Calculated properties

| crystal | method | remark | Ta–N bond length in the adsorbate [angstrom] |
|---|---|---|---|
| Ta(CH3)2(NH)Cl2 adsorbed on N-terminated ε-TaN(10-11) | rev-vdW-DF2 | some starts fell apart, so it may be short-lived | 2.03 |